DFT results

We ran rVV10 on C2H5N7O4 (P21/c) (at 1.5 GPa) (remark: without LO-TO splitting) and found that its highest zone-center phonon frequency is 3300 cm-1.
When La2Rh3Al (R-3m) is calculated with DFT-r2SCAN (remark: without LO-TO splitting), the highest zone-center phonon frequency is 325 cm-1.
When ordered In0.5Ga0.5Al4As2Bi3 (#6) is calculated with DFT-PBEsol (remark: without LO-TO splitting), the highest zone-center phonon frequency is 344 cm-1.
We ran DFT-PBEsol on NaBaCdSb (#216) (remark: without LO-TO splitting) and found that its highest zone-center phonon frequency is 126 cm-1.